1. α-quartz silica, Hg-on-Si substitution, net magnetization 0 μB (q = 0), 1 μB (q = -1), metastable geometry for q = 0: DD-r²SCAN mass-weighted displacement ΔQ between charge states 0 and -1 15.77 amu^½ Å, maximum atomic displacement between charge states 0 and -1 0.88 angstrom